First-principles data

- InGaZnO4 in a low-density amorphous state at 5.24 g/cm³, O atom (bonded to 2 Ga and 1 Zn at 1.83 to 2.09 Å), pristine structure from quench run 5: DFT-r2SCAN (remark: such values missed their lab check; a learned potential made the glass) ¹⁷O quadrupolar coupling constant C_Q 4.62 MHz, electric-field-gradient (EFG) asymmetry η 0.68